DFT results

Mg2Cd2ZnS5 in Cm was studied in MACE-MPA-0 (machine-learned potential), where its bulk modulus equals 56 GPa.